DFT results

With PW91, we obtain for TiSi$_{3}$O$_{8}$ (space group Cmmm, #65) a hole mass (harmonic mean over directions) of 1.549 m_e.